First-principles data

Formula; Case; Theory; Maximum p-type power factor at 600 K (τ = 10 fs) [μW/(cm K²)]; Best-axis power factor S²σ at optimal hole doping at 600 K for a relaxation time of 10 fs [μW/(cm K²)]; Thermoelectric power factor (PF) anisotropy ratio, best/worst axis, with hole doping optimised for the best axis (T = 600 K)
wurtzite-stannite Cu2CdSiS4; temperature: 600, bands: hse06, doping: 21; Boltzmann transport at a constant relaxation time (r2SCAN's bands fitted to HSE06's, with spin-orbit coupling); 32.6; 53.1; 2.8
Na3As-type sodium phosphide; temperature: 600, bands: hse06, doping: 21; Boltzmann transport at a constant relaxation time (r2SCAN's bands fitted to HSE06's, with spin-orbit coupling); 45.8; 61.6; 4.3